Simulation summary

TASK gives H-decorated As_Si near the interface of a HfO₂/SiO₂ stack on Si₀.₇₅Ge₀.₂₅(001) strained to the Si lattice (3.1 Å inside Si₀.₇₅Ge₀.₂₅ from interface 1, the top Si₀.₇₅Ge₀.₂₅ (001) surface capped by SiO₂) (remark: one site in one model; shallow levels aren't counted; the passivant doesn't stay bonded at the defect) a charge state stable throughout the band gap of Si₀.₇₅Ge₀.₂₅ of 0.00 e.
optB88-vdW//rev-vdW-DF2 gives the decomposition of the SiF adsorbate to F and Si adatoms on platinum (111) (remark: the same calculation in rev-vdW-DF2 missed its lab check; the saddle has no imaginary mode on a rigid slab; the top lies below the separated reactants or products) an ETS − EIS, with the adsorbed reactant as initial state of 2.37 eV.